Calculated properties

We ran RPBE + dilute-defect thermodynamics on an Al-on-Nb antisite defect (Al_Nb) in Al3Nb (space group I4/mmm, No. 139) (Strukturbericht D0_22) (remark: not checked against measurements) and found that its low-T effective defect formation energy, E_f^eff, for the on-stoichiometry crystal is 2.51 eV.